Relaxed structures from a DFT study of N on O's site near the interface of amorphous HfO2 on amorphous In3GaZn2O8

They can include metastable forms and reference structures, such as a clean host or a free molecule. Learned potentials proposed many of the starting structures, and made any amorphous part.

A periodic cell (Ga10Hf40In30NO159Zn20, charge +5), relaxed in HSE06:
260
Lattice="11 0 0 0 11 0 0 0 26.6804" pbc="T T T"
In 1.729 9.281 0.31
O 4.321 5.786 0.354
O 5.085 0.009 0.545
Ga 0.829 4.109 0.767
O 3.489 8.301 0.756
O 10.51 5.42 0.908
In 9.647 1.842 0.986
Zn 5.097 1.892 1.097
O 0.423 7.807 1.142
Zn 6.924 7.435 1.446
O 7.011 5.334 1.459
O 7.443 9.664 1.487
O 8.88 7.382 1.587
In 9.642 9.424 1.832
O 0.598 2.622 1.907
In 1.891 0.968 2.025
O 1.944 5.065 2.01
In 4.862 9.534 2.016
O 0.734 10.224 1.951
In 3.689 6.523 2.158
Zn 7.237 0.404 2.306
In 8.902 5.303 2.334
O 3.58 2.166 2.405
Ga 0.759 6.486 2.418
O 9.255 0.428 2.514
O 6.429 2.273 2.546
Zn 5.964 4.133 2.505
O 9.175 3.239 2.751
O 5.405 7.638 2.791
O 3.153 10.434 2.979
Zn 3.036 3.806 3.264
O 2.148 7.347 3.32
O 4.612 5.035 3.503
O 5.833 10.7 3.59
O 10.535 5.942 3.669
Zn 4.319 0.904 3.793
In 1.598 9.252 3.751
Zn 7.833 2.383 3.929
In 0 3.431 3.948
O 10.324 9.122 3.92
O 0.724 1.327 4.25
O 7.945 5.677 4.224
In 10.036 0.144 4.554
In 5.842 6.61 4.666
In 9.306 7.411 4.691
O 1.88 3.839 4.814
O 8.106 0.68 4.988
O 7.345 8.108 4.951
In 6.718 9.962 5.356
O 3.616 1.422 5.462
O 7.154 3.085 5.615
O 9.84 3.685 5.641
Ga 8.156 4.667 5.794
O 3.928 6.901 5.754
O 1.961 9.233 5.805
In 1.65 1.467 6.148
In 2.663 5.257 6.114
O 6.37 5.465 6.314
O 4.819 9.754 6.404
Zn 5.519 3.548 6.547
O 10.015 8.036 6.543
Ga 3.474 8.477 6.547
O 10.855 0.151 6.555
Ga 4.357 0.49 6.862
In 7.716 1.482 6.964
Zn 0.428 9.28 6.978
O 7.51 10.421 7.239
O 3.868 4.067 7.273
O 1.021 5.57 7.293
O 5.66 1.626 7.441
O 8.874 5.422 7.394
In 10.596 4.034 7.634
O 2.831 0.515 7.877
O 0.958 2.404 7.927
Ga 9.316 7.127 7.913
O 9.172 2.337 8.108
Zn 6.744 5.998 8.091
O 3.006 8.168 8.386
In 10.504 0.693 8.556
O 6.584 4.072 8.741
Zn 1.471 6.609 8.827
O 7.714 7.617 8.752
O 0.651 9.755 8.948
In 7.091 9.752 9.1
In 4.589 4.438 9.2
Zn 2.34 2.135 9.256
O 10.567 7.102 9.303
In 2.796 10.079 9.408
Zn 5.517 1.415 9.451
O 5.056 10.491 9.614
O 2.918 5.476 9.749
O 9.12 10.108 9.718
O 7.368 1.256 9.822
In 8.174 3.337 9.816
O 10.133 4.309 9.798
O 5.511 6.403 9.761
O 4.125 2.598 10.021
Ga 10.437 8.843 10.153
In 3.802 7.386 10.271
O 10.567 1.274 10.524
O 2.337 0.631 10.704
Ga 9.833 5.853 10.847
In 7.179 7.086 10.881
O 1.708 7.186 10.996
O 6.641 9.052 11.138
In 8.664 0.604 11.272
O 8.02 5.242 11.314
O 9.245 7.632 11.299
O 3.54 9.141 11.34
O 1.88 3.202 11.396
Ga 5.16 10.138 11.576
Zn 0.774 0.26 11.745
In 2.105 5.207 11.7
O 8.716 2.692 11.812
In 10.817 3.009 11.776
O 0.081 9.463 11.858
In 3.481 1.897 11.951
O 10.936 5.171 12.209
O 5.357 0.972 12.26
O 4.378 4.688 12.317
O 4.973 6.679 12.605
In 1.488 8.178 12.744
N 5.192 5.455 12.828
Zn 7.89 3.962 13.012
In 9.286 8.734 13.085
O 8.516 10.662 13.066
O 0.006 1.351 13.183
O 5.262 9.925 13.541
O 2.171 6.142 13.649
O 2.759 1.04 13.735
O 10.779 7.495 13.92
O 7.744 7.668 13.935
O 6.509 2.939 14.028
Zn 5.944 8.182 13.967
O 1.146 3.624 14.134
Hf 6.047 0.821 14.317
O 9.258 4.471 14.348
Hf 0.049 5.529 14.303
O 2.524 8.674 14.419
Zn 3.455 10.318 14.352
Zn 9.452 0.608 14.56
Hf 1.06 1.46 14.905
Ga 2.533 4.12 15.168
O 0.097 10.619 15.316
O 7.683 0.419 15.434
O 4.127 4.929 15.377
Zn 8.365 6.733 15.443
Hf 3.058 6.993 15.399
O 4.915 7.729 15.594
O 4.907 1.933 15.707
O 10.249 2.156 15.717
Hf 5.874 3.791 15.747
O 1.557 5.557 16.009
O 5.319 10.497 16.011
O 7.087 5.358 16.083
O 10.041 5.903 16.172
O 2.486 10.936 16.219
O 2.256 2.661 16.305
Hf 9.241 3.799 16.348
O 7.493 2.761 16.542
Hf 0.923 9.642 16.861
O 7.514 7.761 17.04
O 2.087 7.868 17.014
Hf 4.104 0.706 17.105
Hf 5.714 8.795 17.146
Hf 7.769 0.929 17.395
O 10.521 8.176 17.489
O 10.95 4.025 17.674
Hf 0.472 6.335 17.677
O 9.386 10.603 17.762
Hf 1.782 3.321 18.128
O 5.61 4.29 18.097
Hf 6.974 5.864 18.093
O 8.519 4.638 18.152
O 5.912 1.188 18.369
O 9.165 1.992 18.414
O 5.106 7.349 18.382
O 4.293 9.95 18.407
O 7.042 9.909 18.441
Hf 8.82 8.721 18.476
O 3.365 1.995 18.642
O 1.106 10.595 18.587
O 2.047 5.184 18.759
O 0.835 2.002 19.237
Hf 10.333 0.5 19.404
Hf 9.853 3.655 19.521
O 10.567 5.938 19.501
O 8.073 7.066 19.473
Hf 5.229 2.902 19.553
Hf 3.581 8.162 19.566
O 1.509 7.762 19.779
Hf 5.841 10.647 20.046
O 9.865 9.403 20.102
Hf 2.405 0.715 20.173
O 6.861 2.683 20.508
O 4.505 1.064 20.694
O 8.565 4.583 20.705
Hf 1.429 5.814 20.697
O 3.591 6.526 20.684
O 9.751 1.96 20.823
O 2.671 9.779 20.807
O 4.988 9.016 20.884
O 0.405 4.005 20.972
O 0.565 0.177 21.099
O 4.349 3.772 21.136
Hf 9.184 6.405 21.144
Hf 0.647 9.072 21.265
O 7.315 10.662 21.29
O 2.273 1.972 21.733
O 0.036 7.009 21.87
O 7.998 7.684 22.114
Hf 0.264 2.177 22.175
Hf 7.477 3.612 22.151
Hf 4.329 5.561 22.346
O 6.35 5.308 22.39
O 2.179 5.654 22.559
Hf 4.141 2.187 22.715
Hf 3.842 9.191 22.699
Hf 8.202 9.598 22.682
O 1.925 8.578 22.85
O 10.201 9.413 22.851
O 4.206 0.087 23.132
O 8.776 5.356 23.061
O 6.18 2.403 23.256
O 8.9 2.667 23.339
O 4.761 7.438 23.281
O 3.994 4.06 23.654
O 0.573 0.727 23.759
O 0.426 3.308 23.841
Hf 7.231 6.663 23.849
Hf 1.323 6.891 23.894
O 7.268 8.719 24.261
O 8.613 10.974 24.251
O 3.206 1.854 24.582
Hf 9.702 4.255 24.61
Hf 7.522 1.738 24.737
Hf 10.493 10.278 24.748
O 10.904 5.947 24.926
O 3.724 9.246 24.873
O 6.128 0.241 24.954
O 5.718 5.838 25.002
O 2.812 6.328 25.044
Hf 4.125 0.161 25.32
Hf 1.164 1.927 25.312
O 0.591 8.537 25.277
O 7.999 3.569 25.5
O 8.409 6.303 25.478
Hf 3.845 4.35 25.643
Hf 4.468 7.428 25.665
Hf 7.28 9.929 26.11
O 10.857 0.587 26.24
O 10.572 3.139 26.213
O 9.288 9.192 26.231
O 2.148 3.551 26.29
Zn 6.728 4.735 26.34
O 5.273 3.183 26.377
Hf 10.023 7.161 26.395
O 2.39 0.337 26.543
O 6.069 8.3 26.545
O 7.951 0.996 26.657

A periodic cell (Ga10Hf40In30NO159Zn20, charge +4, net moment 1 μB), relaxed in HSE06:
260
Lattice="11 0 0 0 11 0 0 0 26.6804" pbc="T T T"
In 1.726 9.275 0.311
O 4.322 5.784 0.351
O 5.083 0.002 0.541
O 3.489 8.299 0.75
Ga 0.831 4.102 0.764
O 10.509 5.412 0.905
In 9.646 1.837 0.99
Zn 5.108 1.883 1.101
O 0.418 7.802 1.137
Zn 6.925 7.427 1.448
O 7.02 5.326 1.46
O 7.443 9.665 1.492
O 8.879 7.377 1.582
In 9.647 9.412 1.838
O 0.602 2.615 1.905
In 1.895 0.961 2.029
O 1.945 5.061 2.006
In 4.865 9.53 2.016
O 0.738 10.216 1.954
In 3.694 6.519 2.156
Zn 7.249 0.394 2.345
In 8.911 5.299 2.344
O 3.586 2.161 2.407
Ga 0.765 6.486 2.416
O 9.263 0.417 2.515
Zn 5.975 4.125 2.51
O 6.439 2.265 2.556
O 9.181 3.231 2.757
O 5.407 7.635 2.789
O 3.156 10.428 2.979
Zn 3.049 3.805 3.273
O 2.155 7.353 3.305
O 4.621 5.036 3.493
O 5.831 10.691 3.599
O 10.542 5.949 3.667
Zn 4.319 0.898 3.801
In 1.605 9.249 3.771
O 10.33 9.115 3.927
Zn 7.836 2.398 3.956
In 0.018 3.423 3.956
O 7.959 5.672 4.229
O 0.727 1.316 4.253
In 10.035 0.136 4.563
In 5.843 6.61 4.67
In 9.315 7.405 4.713
O 1.897 3.845 4.815
O 7.352 8.111 4.929
O 8.105 0.676 4.99
In 6.716 9.955 5.372
O 3.601 1.386 5.466
O 7.173 3.089 5.65
O 9.86 3.691 5.638
Ga 8.172 4.67 5.811
O 3.932 6.894 5.763
O 1.964 9.215 5.822
In 1.647 1.43 6.162
In 2.688 5.231 6.156
O 6.396 5.484 6.313
O 4.821 9.734 6.411
O 10.854 0.134 6.56
O 10.021 8.026 6.564
Ga 3.473 8.456 6.589
Zn 5.575 3.572 6.672
Ga 4.354 0.47 6.871
In 7.724 1.466 6.986
Zn 0.438 9.265 7.007
O 7.52 10.404 7.245
O 3.89 4.079 7.338
O 1.028 5.582 7.297
O 5.665 1.604 7.427
O 8.9 5.414 7.405
In 10.618 4.037 7.639
O 2.826 0.488 7.882
O 0.968 2.397 7.923
Ga 9.328 7.115 7.943
O 9.193 2.344 8.096
Zn 6.706 6.05 8.089
O 3.003 8.161 8.422
In 10.505 0.689 8.565
O 6.561 4.082 8.72
Zn 1.5 6.621 8.841
O 7.735 7.614 8.767
O 0.643 9.755 8.971
In 7.097 9.694 9.101
Zn 2.345 2.132 9.256
In 4.581 4.47 9.3
O 10.592 7.111 9.334
Zn 5.524 1.406 9.438
In 2.804 10.066 9.437
O 5.078 10.484 9.595
O 5.494 6.454 9.657
O 9.113 10.132 9.717
O 7.377 1.316 9.795
In 8.173 3.377 9.792
O 10.146 4.322 9.801
O 2.881 5.506 9.768
O 4.128 2.58 10.001
Ga 10.413 8.857 10.179
In 3.818 7.37 10.399
O 10.569 1.28 10.526
O 2.342 0.643 10.708
Ga 9.833 5.884 10.848
In 7.063 7.05 10.987
O 1.745 7.207 11.1
O 6.667 9.083 11.152
In 8.645 0.642 11.255
O 8.03 5.245 11.274
O 9.2 7.649 11.297
O 1.875 3.213 11.385
O 3.554 9.188 11.362
Ga 5.176 10.156 11.568
In 10.815 3.044 11.734
Zn 0.782 0.281 11.753
O 8.722 2.721 11.794
In 2.17 5.206 11.77
In 3.501 1.941 11.945
O 0.04 9.489 11.892
O 4.348 4.718 12.153
O 10.938 5.203 12.217
O 5.367 0.967 12.253
O 5.18 6.763 12.407
N 5.262 5.41 12.784
In 1.415 8.186 12.827
Zn 7.866 4.013 12.956
In 9.207 8.766 13.068
O 8.438 10.716 13.059
O 10.979 1.38 13.178
O 5.236 9.921 13.565
O 2.725 1.042 13.696
O 2.16 6.185 13.716
O 10.699 7.505 13.943
Zn 5.846 8.081 13.86
O 6.541 2.909 13.969
O 7.704 7.705 13.954
O 1.145 3.655 14.12
Hf 6.098 0.77 14.293
O 9.218 4.508 14.347
Hf 0.017 5.542 14.309
Zn 3.423 10.316 14.297
Zn 9.467 0.651 14.524
O 2.396 8.716 14.554
Hf 1.058 1.493 14.885
Ga 2.523 4.147 15.164
O 0.12 10.659 15.324
O 7.736 0.435 15.433
O 4.114 4.932 15.437
Zn 8.346 6.729 15.42
Hf 3.061 6.986 15.447
Hf 5.887 3.789 15.62
O 4.899 7.751 15.575
O 4.924 1.931 15.653
O 10.253 2.201 15.702
O 1.536 5.563 16.041
O 5.417 10.526 16.041
O 7.07 5.354 16.089
O 10.021 5.9 16.194
O 2.548 10.946 16.2
O 2.251 2.675 16.287
Hf 9.219 3.812 16.352
O 7.458 2.776 16.529
Hf 1.012 9.628 16.795
O 7.525 7.764 17.029
Hf 4.151 0.722 17.085
O 2.172 7.844 17.117
Hf 5.734 8.792 17.125
Hf 7.757 0.933 17.383
O 10.562 8.194 17.457
O 10.943 4.025 17.686
Hf 0.468 6.337 17.695
O 9.355 10.608 17.76
Hf 1.783 3.321 18.113
Hf 6.959 5.858 18.094
O 5.604 4.334 18.194
O 8.507 4.627 18.165
O 5.917 1.194 18.376
O 9.166 1.996 18.389
O 5.112 7.348 18.367
Hf 8.837 8.717 18.443
O 4.297 9.951 18.391
O 7.043 9.895 18.451
O 1.116 10.587 18.531
O 3.376 2.001 18.624
O 2.041 5.174 18.776
O 0.848 1.99 19.22
Hf 10.345 0.49 19.364
Hf 9.844 3.646 19.515
O 10.556 5.926 19.51
O 8.081 7.07 19.466
Hf 3.554 8.145 19.514
Hf 5.231 2.902 19.556
O 1.479 7.741 19.781
Hf 5.833 10.625 20.034
Hf 2.413 0.701 20.143
O 9.875 9.397 20.079
O 6.859 2.666 20.526
O 4.495 1.044 20.688
O 8.566 4.573 20.717
Hf 1.418 5.802 20.702
O 3.575 6.528 20.676
O 9.756 1.936 20.801
O 2.66 9.759 20.778
O 4.971 8.997 20.859
O 0.4 3.987 20.973
O 0.571 0.163 21.069
O 4.339 3.756 21.147
Hf 9.172 6.402 21.135
Hf 0.638 9.062 21.252
O 7.288 10.648 21.305
O 2.272 1.952 21.718
O 0.023 6.998 21.879
O 7.989 7.678 22.117
Hf 0.267 2.158 22.152
Hf 7.464 3.607 22.154
Hf 4.319 5.552 22.332
O 6.34 5.306 22.387
O 2.174 5.647 22.563
Hf 4.134 2.174 22.707
Hf 3.838 9.176 22.671
Hf 8.189 9.591 22.686
O 1.92 8.572 22.84
O 10.191 9.412 22.842
O 4.203 0.07 23.124
O 8.765 5.35 23.07
O 6.169 2.397 23.265
O 8.89 2.656 23.333
O 4.754 7.429 23.273
O 3.988 4.055 23.654
O 0.572 0.712 23.75
O 0.419 3.288 23.829
Hf 7.224 6.657 23.847
Hf 1.318 6.89 23.892
O 7.258 8.713 24.266
O 8.608 10.967 24.253
O 3.2 1.838 24.573
Hf 9.703 4.241 24.598
Hf 7.518 1.732 24.736
Hf 10.489 10.27 24.741
O 10.897 5.939 24.92
O 3.72 9.235 24.863
O 6.124 0.234 24.954
O 5.714 5.832 25.002
O 2.806 6.328 25.046
Hf 4.121 0.146 25.311
Hf 1.161 1.918 25.303
O 0.587 8.53 25.273
O 7.999 3.565 25.494
O 8.398 6.307 25.483
Hf 3.848 4.348 25.64
Hf 4.465 7.426 25.66
Hf 7.278 9.928 26.117
O 10.854 0.579 26.233
O 10.572 3.132 26.21
O 9.285 9.186 26.23
O 2.147 3.544 26.281
Zn 6.732 4.734 26.34
O 5.272 3.179 26.382
Hf 10.016 7.153 26.392
O 2.389 0.329 26.539
O 6.065 8.298 26.552
O 7.951 0.995 26.654

A periodic cell (Ga10Hf40In30O160Zn20), relaxed in r2SCAN:
260
Lattice="11 0 0 0 11 0 0 0 26.6804" pbc="T T T"
O 4.315 5.731 0.318
In 1.733 9.272 0.307
O 5.072 10.974 0.489
Ga 0.824 4.098 0.741
O 3.496 8.261 0.721
O 10.462 5.369 0.834
In 9.62 1.83 0.982
Zn 5.093 1.857 1.081
O 0.442 7.746 1.104
O 6.984 5.302 1.436
Zn 6.921 7.408 1.422
O 8.872 7.353 1.537
O 7.412 9.653 1.472
In 9.648 9.382 1.847
O 0.557 2.618 1.867
O 0.736 10.189 1.933
O 1.935 5.041 2
In 4.868 9.521 2.009
In 3.702 6.481 2.138
In 1.835 0.967 2.161
In 8.894 5.287 2.323
Zn 7.271 0.367 2.393
O 3.571 2.168 2.382
Ga 0.787 6.487 2.435
O 9.265 0.391 2.507
Zn 5.982 4.098 2.546
O 6.401 2.226 2.554
O 9.127 3.209 2.73
O 5.42 7.61 2.75
O 3.169 10.422 2.989
Zn 3.052 3.779 3.331
O 2.18 7.335 3.326
O 4.61 5.015 3.504
O 5.84 10.668 3.593
O 10.559 5.884 3.652
Zn 4.369 0.921 3.781
In 1.623 9.241 3.838
In 10.99 3.457 3.945
O 10.345 9.074 3.919
Zn 7.818 2.392 3.97
O 0.765 1.322 4.207
O 7.941 5.66 4.205
In 10.057 0.12 4.593
In 5.846 6.627 4.667
In 9.334 7.385 4.762
O 1.888 3.814 4.881
O 7.365 8.115 4.929
O 8.109 0.696 4.998
O 3.657 1.437 5.437
In 6.732 9.966 5.398
O 9.855 3.729 5.65
O 7.153 3.1 5.653
Ga 8.159 4.687 5.823
O 3.967 6.932 5.786
O 1.995 9.185 5.889
In 1.688 1.579 6.161
In 2.672 5.301 6.162
O 6.398 5.5 6.319
O 4.844 9.752 6.463
O 10.918 0.195 6.566
O 10.053 8.098 6.593
Zn 5.548 3.586 6.662
Ga 3.507 8.463 6.686
Ga 4.344 0.496 6.876
In 7.713 1.487 7.039
Zn 0.479 9.317 7.063
O 3.857 4.097 7.338
O 7.561 10.415 7.26
O 8.927 5.49 7.383
O 1.074 5.672 7.403
O 5.639 1.644 7.458
In 10.633 4.121 7.659
O 2.807 0.544 7.865
O 0.986 2.491 7.968
Ga 9.347 7.188 7.975
O 9.213 2.415 8.1
Zn 6.697 6.16 8.069
O 3.02 8.179 8.514
In 10.546 0.75 8.566
O 6.562 4.148 8.652
O 7.745 7.666 8.77
Zn 1.56 6.727 8.953
O 0.65 9.79 9.026
In 7.064 9.712 9.108
In 4.594 4.567 9.253
Zn 2.304 2.296 9.376
O 10.592 7.163 9.394
Zn 5.461 1.448 9.473
In 2.796 10.133 9.463
O 5.478 6.544 9.588
O 5.013 10.518 9.609
O 7.341 1.331 9.696
In 8.138 3.438 9.742
O 9.104 10.161 9.717
O 10.115 4.406 9.819
O 2.944 5.556 9.958
O 4.161 2.704 10.085
Ga 10.398 8.912 10.236
O 10.565 1.27 10.545
In 3.868 7.436 10.63
O 2.35 0.749 10.709
Ga 9.788 5.971 10.88
In 6.938 7.084 11.116
In 8.588 0.657 11.202
O 1.697 7.275 11.175
O 6.69 9.216 11.168
O 1.78 3.258 11.259
O 7.993 5.282 11.319
O 9.141 7.719 11.342
O 3.447 9.333 11.485
In 10.759 3.104 11.648
Ga 5.141 10.199 11.597
O 8.685 2.737 11.69
Zn 0.831 0.35 11.811
In 2.088 5.222 11.848
In 3.524 2.011 12.027
O 10.968 9.588 11.987
O 5.4 0.983 12.252
O 10.885 5.277 12.259
O 5.153 6.992 12.284
Zn 7.956 4.017 12.908
In 1.392 8.272 12.916
In 9.129 8.846 13.11
O 8.207 10.836 13.07
O 10.84 1.466 13.166
O 3.636 3.881 13.191
O 5.108 3.894 13.342
O 2.507 0.921 13.589
O 5.196 9.951 13.633
O 2.191 6.249 13.766
Zn 5.709 8.036 13.772
O 7.035 2.652 14
O 10.652 7.564 13.999
O 7.622 7.767 13.973
O 1.052 3.739 14.101
Hf 6.343 0.659 14.201
Zn 3.389 10.327 14.283
O 9.164 4.619 14.36
Hf 10.991 5.595 14.379
Zn 9.448 0.793 14.465
Hf 0.999 1.617 14.83
O 2.263 8.742 14.778
Ga 2.674 4.166 14.871
Hf 5.879 3.731 15.296
Zn 8.283 6.681 15.35
O 0.192 10.761 15.352
O 7.925 0.303 15.495
O 4.947 1.921 15.473
O 4.123 5.018 15.637
Hf 3.114 6.939 15.557
O 4.903 7.829 15.579
O 10.207 2.282 15.692
O 2.306 2.729 16.122
O 7.049 5.276 16.077
O 1.499 5.604 16.053
O 5.668 10.609 16.122
O 2.727 10.91 16.202
O 9.961 5.924 16.252
Hf 9.108 3.834 16.358
O 7.373 2.736 16.555
Hf 1.15 9.626 16.671
Hf 4.281 0.786 17.012
O 7.569 7.768 16.988
Hf 5.798 8.81 17.11
O 2.376 7.817 17.303
Hf 7.762 0.902 17.372
O 10.674 8.217 17.402
O 10.934 4.024 17.653
Hf 0.474 6.331 17.697
O 9.397 10.59 17.744
Hf 1.811 3.342 17.957
Hf 6.951 5.865 18.079
O 8.486 4.593 18.194
O 5.933 1.195 18.396
O 9.189 1.982 18.36
O 5.173 7.352 18.357
Hf 8.904 8.701 18.378
O 4.349 9.952 18.371
O 3.414 2.036 18.54
O 5.599 4.478 18.469
O 7.107 9.873 18.49
O 1.194 10.586 18.456
O 2.052 5.138 18.763
O 0.89 2.007 19.12
Hf 10.406 0.479 19.285
O 8.126 7.062 19.433
Hf 3.509 8.125 19.379
Hf 9.881 3.618 19.484
O 10.557 5.877 19.505
Hf 5.247 2.896 19.558
O 1.431 7.698 19.764
Hf 2.447 0.685 20.047
O 9.907 9.371 20.042
Hf 5.844 10.597 20.013
O 6.871 2.614 20.548
O 3.562 6.534 20.628
O 4.482 1.014 20.659
O 8.608 4.525 20.724
Hf 1.424 5.765 20.682
O 2.67 9.722 20.697
O 9.798 1.893 20.76
O 4.988 8.973 20.823
O 0.613 0.142 21.006
O 0.415 3.955 20.982
O 4.317 3.722 21.144
Hf 9.177 6.374 21.111
Hf 0.65 9.046 21.211
O 7.277 10.659 21.327
O 2.281 1.923 21.663
O 0.017 6.965 21.875
Hf 0.294 2.122 22.12
Hf 7.47 3.588 22.143
O 7.987 7.66 22.084
O 6.34 5.287 22.344
Hf 4.321 5.539 22.271
O 2.184 5.631 22.54
Hf 3.858 9.143 22.597
Hf 4.126 2.154 22.673
Hf 8.198 9.575 22.658
O 1.935 8.555 22.799
O 10.206 9.4 22.805
O 4.187 0.039 23.079
O 8.758 5.335 23.066
O 4.772 7.397 23.236
O 6.155 2.382 23.252
O 8.899 2.621 23.304
O 3.984 4.053 23.617
O 0.592 0.678 23.729
O 0.438 3.261 23.796
Hf 7.214 6.645 23.824
Hf 1.313 6.881 23.863
O 7.251 8.704 24.23
O 8.616 10.956 24.223
O 3.208 1.837 24.536
Hf 9.726 4.199 24.565
Hf 7.508 1.71 24.713
Hf 10.488 10.243 24.722
O 3.736 9.199 24.823
O 6.123 0.202 24.904
O 10.891 5.912 24.876
O 5.715 5.793 24.975
O 2.793 6.31 25.02
O 0.581 8.5 25.239
Hf 4.111 0.116 25.268
Hf 1.167 1.869 25.305
O 7.996 3.557 25.457
O 8.377 6.328 25.462
Hf 3.855 4.298 25.604
Hf 4.46 7.394 25.634
Hf 7.265 9.911 26.099
O 10.833 0.544 26.213
O 10.571 3.089 26.159
O 9.27 9.165 26.196
O 5.287 3.111 26.311
O 2.14 3.53 26.253
Zn 6.724 4.702 26.325
Hf 10.015 7.129 26.361
O 2.375 0.308 26.456
O 6.076 8.254 26.502
O 7.931 0.978 26.621
